We ran DFT (PBEsol) on YAlO3 (yttrium aluminum oxide) (R-3c, No. 167) (in the LaAlO3 lattice) and found that its elastic stiffness c11 is -494.9 GPa, its elastic stiffness c12 is 924.1 GPa, its elastic stiffness c13 is 51.03 GPa, its elastic stiffness c33 is 291.0 GPa and its elastic stiffness c44 is 73.48 GPa.

When the Ru-Al compound Ru3Al (Fm-3m, No. 225) (in the Cu3Al lattice) is calculated with MACE-MPA-0 (machine-learned potential), the elastic stiffness c11 is 458.1 GPa, the elastic stiffness c12 is 481.5 GPa and the elastic stiffness c44 is 197.6 GPa.